compound & space group & system & experiment & theory & remark & result \\
\hline
Al2PAs & R-3m & neutral arsenic-on-phosphorus antisite, supercell of 32 atoms & - & DFT-LDA & - & D(E) averaged from about 0.4 eV below to about 0.4 eV above E_F 0.330 states/eV per atom \\
La2Ni3AuAs4 & P-4m2 & neutral gold-site vacancy, supercell of 40 atoms & - & HSE06 hybrid DFT & - & D(E) averaged from about 0.4 eV below to about 0.4 eV above E_F 0.309 states/eV per atom \\
full-Heusler Co2MnGa & - & - & ordered moment = 3 μB (L21, for Mn) & TM & - & D(E) averaged from about 0.4 eV below to about 0.4 eV above E_F 0.643 states/eV per atom; DOS spin polarization near E_F 56.06 %; largest local magnetic moment (spin contribution) 2.644 μ_B \\
BaAgSi & Immm & neutral silicon-on-silver antisite, supercell of 24 atoms & - & DFT-LDA & - & D(E) averaged from about 0.4 eV below to about 0.4 eV above E_F 0.595 states/eV per atom \\
LaNiCu11 & P-1 & neutral hydrogen interstitial, supercell of 26 atoms & - & r2SCAN+rVV10 & - & D(E) averaged from about 0.4 eV below to about 0.4 eV above E_F 0.352 states/eV per atom \\
Ba2AgZn3Sb4 & C222 & tin atom occupying an antimony lattice site (site 1 of 3), 1/12 substitution & - & v2-sregTM & - & D(E) averaged from about 0.4 eV below to about 0.4 eV above E_F 0.243 states/eV per atom \\
phi-AgIn2 & I4/mcm & - & - & SG4 & doubtful & D(E) averaged from about 0.4 eV below to about 0.4 eV above E_F 0.356 states/eV per atom \\
Ti5Rh3 & P63/mcm & neutral rhodium-site vacancy, supercell of 32 atoms & - & optB88-vdW & - & D(E) averaged from about 0.4 eV below to about 0.4 eV above E_F 1.312 states/eV per atom \\